First-principles data

## Mo2Ga2C (P63/mmc, no. 194)
DFT-r2SCAN results
EFG Vzz (Mo): -4.15 ×10²¹ V/m²
EFG asymmetry parameter η at the Mo site: 0.00
Mo quadrupolar coupling magnitude: 2.21 MHz
highest NQR transition frequency for Mo: 0.662 MHz
EFG Vzz (Ga): -14.4 ×10²¹ V/m²
EFG asymmetry parameter η at the Ga site: 0.00

## Pr2Rh3Ge (R-3m, no. 166)
DFT-r2SCAN results
EFG Vzz (Rh): 7.90 ×10²¹ V/m²
EFG asymmetry parameter η at the Rh site: 0.63
EFG Vzz (Ge): -3.89 ×10²¹ V/m²
EFG asymmetry parameter η at the Ge site: 0.00
Ge quadrupolar coupling magnitude: 18.4 MHz
highest NQR transition frequency for Ge: 3.07 MHz

## CaY2As2 (P4/mbm, no. 127)
DFT-r2SCAN results
EFG Vzz (As): 1.01 ×10²¹ V/m²
EFG asymmetry parameter η at the As site: 0.69
As quadrupolar coupling magnitude: 7.59 MHz
highest NQR transition frequency for As: 4.08 MHz

## Ca2Au2Al (C2/m, no. 12)
DFT-r2SCAN results
EFG Vzz (Al): 1.69 ×10²¹ V/m²
EFG asymmetry parameter η at the Al site: 0.02
Al quadrupolar coupling magnitude: 5.99 MHz
highest NQR transition frequency for Al: 1.80 MHz

## Li4Au5 (I4/mmm, no. 139)
DFT-r2SCAN results
EFG Vzz (Li): 0.08 ×10²¹ V/m²
EFG asymmetry parameter η at the Li site: 0.70
Li quadrupolar coupling magnitude: 0.074 MHz
highest NQR transition frequency for Li: 0.040 MHz

## Fr3La(PO4)2 (P-3m1, no. 164)
DFT-r2SCAN results
EFG Vzz (La): 8.56 ×10²¹ V/m²
EFG asymmetry parameter η at the La site: 0.00
La quadrupolar coupling magnitude: 42.6 MHz
highest NQR transition frequency for La: 9.14 MHz
EFG Vzz (P): -1.87 ×10²¹ V/m²
EFG asymmetry parameter η at the P site: 0.00

## Ti5MnIr6 (Immm, no. 71)
DFT-r2SCAN results
EFG Vzz (Mn): -0.56 ×10²¹ V/m²
EFG asymmetry parameter η at the Mn site: 0.28
Mn quadrupolar coupling magnitude: 4.48 MHz
highest NQR transition frequency for Mn: 1.32 MHz

## Hf2CoRh (P4/mmm, no. 123)
DFT-r2SCAN results
EFG Vzz (Hf): 3.01 ×10²¹ V/m²
EFG asymmetry parameter η at the Hf site: 0.80
Hf quadrupolar coupling magnitude: 245 MHz
highest NQR transition frequency for Hf: 49.0 MHz
EFG Vzz (Co): -1.67 ×10²¹ V/m²
EFG asymmetry parameter η at the Co site: 0.00

## TmTaO4 (P2/c)
DFT-r2SCAN results
EFG Vzz (Ta): -30.6 ×10²¹ V/m²
EFG asymmetry parameter η at the Ta site: 0.18
Ta quadrupolar coupling magnitude: 2345 MHz
highest NQR transition frequency for Ta: 501 MHz

## Cs2KPuBr5 (Cmc21, no. 36)
r²SCAN+U results
EFG Vzz (K): -2.16 ×10²¹ V/m²
EFG asymmetry parameter η at the K site: 0.00
K quadrupolar coupling magnitude: 3.15 MHz
highest NQR transition frequency for K: 1.58 MHz

## LaCoPdSi2 (I-4m2, no. 119)
DFT-r2SCAN results
EFG Vzz (Si): 2.52 ×10²¹ V/m²
EFG asymmetry parameter η at the Si site: 0.06

## Ni5MnO4(BO3)2 (Pmc21)
r²SCAN+U results
EFG Vzz (Mn): 3.91 ×10²¹ V/m²
EFG asymmetry parameter η at the Mn site: 0.53
Mn quadrupolar coupling magnitude: 31.2 MHz
highest NQR transition frequency for Mn: 8.92 MHz

## ZnAm6Si2S14 (P3, no. 143)
DFT-r2SCAN results
EFG Vzz (Zn): 0.12 ×10²¹ V/m²
EFG asymmetry parameter η at the Zn site: 0.00
Zn quadrupolar coupling magnitude: 0.345 MHz
highest NQR transition frequency for Zn: 0.103 MHz

## BiNiSe (Pmn21, no. 31)
DFT-r2SCAN results
EFG Vzz (Bi): 68.7 ×10²¹ V/m²
EFG asymmetry parameter η at the Bi site: 0.10
Bi quadrupolar coupling magnitude: 701 MHz
highest NQR transition frequency for Bi: 117 MHz
EFG Vzz (Ni): 2.07 ×10²¹ V/m²
EFG asymmetry parameter η at the Ni site: 0.43

## Bi2CuScSe5 (Cmc21, no. 36)
r²SCAN+rVV10 results
EFG Vzz (Cu): 1.01 ×10²¹ V/m²
EFG asymmetry parameter η at the Cu site: 0.91
Cu quadrupolar coupling magnitude: 5.36 MHz
highest NQR transition frequency for Cu: 3.03 MHz
EFG Vzz (Sc): 0.79 ×10²¹ V/m²
EFG asymmetry parameter η at the Sc site: 0.49

## Ba2Pt4Zn5 (Fmmm, no. 69)
DFT-r2SCAN results
EFG Vzz (Ba): 15.0 ×10²¹ V/m²
EFG asymmetry parameter η at the Ba site: 0.02
Ba quadrupolar coupling magnitude: 85.8 MHz
highest NQR transition frequency for Ba: 42.9 MHz

## Nb5Ga2Sb (I4/mcm)
DFT-r2SCAN results
EFG Vzz (Ga): 4.21 ×10²¹ V/m²
EFG asymmetry parameter η at the Ga site: 0.48
Ga quadrupolar coupling magnitude: 17.4 MHz
highest NQR transition frequency for Ga: 9.04 MHz
EFG Vzz (Sb): 7.58 ×10²¹ V/m²
EFG asymmetry parameter η at the Sb site: 0.00

## PmSCl (P21/c)
r²SCAN+rVV10 results
EFG Vzz (S): -0.98 ×10²¹ V/m²
EFG asymmetry parameter η at the S site: 0.94
S quadrupolar coupling magnitude: 1.65 MHz
highest NQR transition frequency for S: 0.939 MHz
EFG Vzz (Cl): -4.86 ×10²¹ V/m²
EFG asymmetry parameter η at the Cl site: 0.78

## Cu5Au6Zn (P2/m)
DFT-r2SCAN results
EFG Vzz (Zn): -0.66 ×10²¹ V/m²
EFG asymmetry parameter η at the Zn site: 0.27
Zn quadrupolar coupling magnitude: 1.94 MHz
highest NQR transition frequency for Zn: 0.573 MHz

## ZrSiTe (P4/nmm)
r²SCAN+rVV10 results
EFG Vzz (Te): -1.20 ×10²¹ V/m²
EFG asymmetry parameter η at the Te site: 0.00

## Zr5Nb (P-62m, no. 189)
DFT-r2SCAN results
EFG Vzz (Nb): 1.98 ×10²¹ V/m²
EFG asymmetry parameter η at the Nb site: 0.00
Nb quadrupolar coupling magnitude: 15.4 MHz
highest NQR transition frequency for Nb: 2.56 MHz

## BaTl2Sb (P4mm, no. 99)
r²SCAN+rVV10 results
EFG Vzz (Ba): 3.72 ×10²¹ V/m²
EFG asymmetry parameter η at the Ba site: 0.00
Ba quadrupolar coupling magnitude: 21.2 MHz
highest NQR transition frequency for Ba: 10.6 MHz
EFG Vzz (Tl): 10.3 ×10²¹ V/m²
EFG asymmetry parameter η at the Tl site: 0.35

## YPt4Al (Cmmm, no. 65)
DFT-r2SCAN results
EFG Vzz (Y): 11.3 ×10²¹ V/m²
EFG asymmetry parameter η at the Y site: 0.28
EFG Vzz (Al): 2.89 ×10²¹ V/m²
EFG asymmetry parameter η at the Al site: 0.87
Al quadrupolar coupling magnitude: 10.2 MHz
highest NQR transition frequency for Al: 2.77 MHz

## TlCuSc2S4 (Cmcm, no. 63)
DFT-r2SCAN results
EFG Vzz (Tl): 7.21 ×10²¹ V/m²
EFG asymmetry parameter η at the Tl site: 0.55
EFG Vzz (Cu): -2.43 ×10²¹ V/m²
EFG asymmetry parameter η at the Cu site: 0.74
Cu quadrupolar coupling magnitude: 12.9 MHz
highest NQR transition frequency for Cu: 7.01 MHz